Computed values

Fe₄O₁₂Sr₃ [R3m] | r²SCAN | net spin moment 0.0 Bohr magnetons per atom
BaNi₂O₈Si₂ [P1̄] | r²SCAN+U | volume per atom 12 A^3/atom
CaSr [Pm3̄m] | GGA-PBE | calculated band gap E_g 0.0 eV
Bi₂Ca₄N [I4/mmm] | GGA-PBE | formation energy -0.9 eV per atom
CaF₆Sr₂ [I4/mmm] | DD-r²SCANH with spin-orbit coupling | excess of the smallest direct bandgap over the fundamental bandgap at the DD-r2SCANH level 0.11 eV
hexagonal BiK₃ [P6₃/mmc] | r²SCAN | ε_∞ (r2SCAN) 7.19
CrO₆Ti₂ [P4₂/mnm] | r²SCAN+U | density ρ 4.44 g/cm3
Fe₄GaO₈Zn [R3m] | r²SCAN+U | formation energy -1.7 eV per atom
InSbSe₃ [R3m] | rev-vdW-DF2 | calculated band gap E_g 0.5 eV; vs measured: InSbSe3 (α, orthorhombic): band gap 1.1 eV
Cs2AgMoCl6 [R3] | r²SCAN+U+rVV10 | formation energy -1.6 eV per atom
OsSeTe [Pca2₁] | r²SCAN | density ρ 10.96 g/cm3 | energy above the convex hull of competing phases 29 meV atom⁻¹ | cohesive energy (E_coh) 4.48 eV per atom
monoclinic Li3InCl6 [C2/m] | r²SCAN | QTAIM atomic charge q(Cl) -0.75 e